Simulation summary

Compound	Space group	Case	Functional	Remark	Result
Ti2AlN	#194	chlorine trapped by the aluminum vacancy, Cl in 3-fold Ti coordination	r²SCAN	-	shortest Cl-Ti distance 2.41 Å; distance of Cl from the nearest ideal Al site (a vacated one) 0.55 Å
reactant complex of the gas-phase addition MoO2Cl2 + SiH3N(CH3)2 → MoO(N(CH3)2)(SiH3O)Cl2	-	singlet state	ωB97X-D3(BJ)	-	Si-N distance (bond that the reaction breaks) 1.81 Å; Si-N Mayer bond order (bond that the reaction breaks) 0.81; Mo-N distance (bond that the reaction forms) 2.31 Å; Mo-N Mayer bond order (bond that the reaction forms) 0.42; Si-O distance (bond that the reaction forms) 3.44 Å; Si-O Mayer bond order (bond that the reaction forms) 0.00
paired Nb_W and P_Se substitutionals at adjacent sites in free-standing monolayer 2H-WSe2	-	-	r²SCAN+rVV10	depends on the cell's size; such values missed their lab check	transition level above valence band (0/-1) 0.48 eV; transition level below conduction band (0/-1) 1.22 eV; transition level relative to the vacuum level (0/-1) -4.86 eV
2H-MoTe2:V (P63/mmc, [V] = 5.4×10²⁰ cm⁻³, 4.17% of Mo sites)	-	ordered uncharged dopants in a bulk layered crystal, r2SCAN+rVV10-optimized lattice of the undoped material, spin-orbit effects ignored	r²SCAN on r²SCAN+rVV10 geometries	not checked against measurements	energy of the conduction valley at K relative to the band edge (undoped host) 0.139 eV; change on doping in the energy of the conduction valley at K relative to the band edge -0.007 eV; depth of the valence valley at K below the valence band edge (undoped host) 0.071 eV; change on doping in the depth of the valence valley at K below the valence band edge -0.030 eV
initially bare Mo(100), then modified (added N: 7.6 per nm²)	-	recoil ejection of Mo from the surface, kick along the outward normal to the Mo atom, which has 9 Mo-Mo and 4 Mo-N bonds to the surface and lies 0.35 Å below the highest atom, 0.79 nm² cell at 0 K, one trajectory after a recoil of 7.991 eV	r²SCAN molecular dynamics	-	magnetic moment within the Mo's atomic spheres (at 14.45 fs) 1.64 μB; magnetic moment within the Mo's atomic spheres (at 26.89 fs) 2.68 μB; magnetic moment within the Mo's atomic spheres (at 43.38 fs) 3.35 μB; magnetic moment within the Mo's atomic spheres (at 63.03 fs) 4.02 μB; magnetic moment within the Mo's atomic spheres (at 88.29 fs) 4.37 μB; magnetic moment within the Mo's atomic spheres (at 119.17 fs) 4.45 μB
cubic diamond (carbon)	-	Tc_C, spin state with total moment 1 μB for defect charge 0 and 0 μB for defect charge -1	DD-r²SCAN	such values missed their lab check	emission width at 0 K (electron capture at charge 0) 0.13 eV; emission width at 0 K (hole capture at charge -1) 0.13 eV
ordered Hf0.5Zr0.5O2	#7	Al_Zr–Y_Hf complex, polar orthorhombic phase, Hf and Zr in alternate (001) planes, charge 0, atom: Al with 6 O at 1.84 to 2.08 Å, part of the defect	PBEsol ΔSCF on r²SCAN geometries	such values missed their lab check, which had only other elements	core-level Al 2p binding-energy shift (relative to Al on Hf's site at charge -1) 0.14 eV
amorphous In-Ga-Zn oxide (In:Ga:Zn = 2:1:1)	-	In atom (with a share of the trapped electrons; neighbours O at 2.14, 2.23, 2.23 and 2.54 Å; nearest metal Ga at 2.80 Å; 1.75 Å from the defect) at an O vacancy with one H 2.1 Å away (charge -1; as H on metal; the missing O was bonded to 2 In and 1 Ga; the metals nearest to the vacant site are Ga at 1.5 Å, In at 1.7 Å, In at 2.3 Å, Ga at 3.8 Å and In at 3.9 Å)	r²SCAN ΔSCF	not checked against measurements; a learned potential made the glass; metals trap two of the electrons, and in HSE06 such forms are almost never as stable as charge +1; without the cell's charged background, about 0.2 eV higher per unit of positive charge	core-level In 3d binding-energy shift (relative to its element's mean in the defect-free film) -0.19 eV
wurtzite GaN	P63mc	Mn on Ga's site next to interstitial N, charge +1, spin 2, about Cs symmetry, nucleus: Ga with 4 N at 1.94 to 1.97 Å, 3.16 Å from the atom with the most spin, mean of 2 alike	DD-PBE0 on HSE06 geometries	a state with opposed spins is lower; not HSE06's ground state	net spin on the atom (in its Voronoi cell) 0.006 electrons
zinc-blende InP	F-43m	C on P's site next to Sn on In's site, charge 0, C3v symmetry	r²SCAN	-	bond length C-Sn (at the defect, 64-site cell, one k-point) 2.199 Å; net spin moment 0 μB
clean InN(000-1) with a 2×2 In-adatom reconstruction	-	reaction CH4(g) → CH3* + H* (dissociative adsorption; CH3 goes to the In adatom and H to the N rest atom) at an adatom and the nearest rest atom (bare In and bare N), cell cross-section 1.30 nm² parallel to the surface	r²SCAN+rVV10	-	length of the new C-In bond in the product 2.15 Å; length of the new H-N bond in the product 1.02 Å
amorphous Ga-Zn oxide (Ga:Zn = 2:1)	-	Zn atom (bonded to 4 O; 3.82 Å from the defect) at an O vacancy with one H 2.3 Å away (charge -1; as H on metal; the missing O was bonded to 2 Ga and 1 Zn; the metals nearest to the vacant site are Zn at 1.2 Å, Ga at 1.7 Å, Ga at 2.5 Å, Ga at 3.0 Å and Ga at 3.1 Å)	r²SCAN	not checked against measurements; a learned potential made the glass; metals trap two of the electrons; without the cell's charged background, about 0.2 eV higher per unit of positive charge; with the core hole its sign may differ	initial-state Zn 1s binding-energy shift (relative to its element's mean in the defect-free film) -0.09 eV; initial-state Zn 1s binding-energy shift (relative to the same atom without the defect) 0.04 eV
amorphous Ga-Zn oxide (Ga:Zn = 1:5)	-	O atom (bonded to 1 Ga and 3 Zn; 2.72 Å from the defect) at an O vacancy holding one H (charge +1; as H on metal; the missing O was bonded to 1 Ga and 2 Zn; nearest metals Zn at 1.7 Å, Zn at 1.9 Å, Ga at 2.4 Å, Zn at 2.8 Å and Zn at 2.8 Å)	r²SCAN	such values missed their lab check; a learned potential made the glass	quadrupole coupling C_Q of ¹⁷O -2.65 MHz; field-gradient asymmetry η 0.52
reaction Al(iPr-amd)(CH3)2* → Al(iPr-amd)(CH3)* + CH3* on Al-terminated Ni2Al3(10-11)	-	iPr-amd: N,N'-diisopropylacetamidinate	optB88-vdW//rev-vdW-DF2	this method puts whole depositions too far uphill	reaction energy (each species adsorbed separately) -0.86 eV
β-silicon nitride	#176	V_N–H_i complex, N site with Si coordination number 3 and average bond distance 1.74 Å, supercell moment 1 μB for charge -1, 0 μB for charge -2, metastable atomic arrangement for charge -1	HISS	one charge is never the lowest (negative U); such values missed their lab check	relaxation energy (charge -1, from the geometry of charge -2) 1.08 eV; Huang Rhys factor (charge -1, from the geometry of charge -2) 21; effective phonon energy (charge -1, along the -1/-2 configuration coordinate) 46 meV; relaxation energy (charge -2, from the geometry of charge -1) 1.14 eV; Huang Rhys factor (charge -2, from the geometry of charge -1) 19; effective phonon energy (charge -2, along the -1/-2 configuration coordinate) 53 meV
bare La2O3(0001) in its hexagonal polymorph	-	ordered monolayer of the sulfonic acid C12H26O3S (R-SO3H → RSO3* + H*, R = dodecyl, H* on a surface anion)	BEEF-vdW on rev-vdW-DF2 geometries	not checked against measurements; a small difference, which magnifies errors; at one density or more, includes a rearrangement of the surface	reaction energy per added molecule (on going from 2.99 to 3.74 per nm², negative if favourable) -4.5 eV; reaction energy per added molecule (on going from 3.74 to 4.99 per nm², negative if favourable) 4.3 eV